Calculated properties

compound & symmetry & experiment & theory & net magnetic moment μ [Bohr magnetons per atom] \\
\hline
uranium disilicide & I4₁/amd & - & AM05 & 0.0 \\
L21 Pd₂MnSn & - & saturation moment per atom 1.05 μB (ground state) & PBE+D3 & 1.0 \\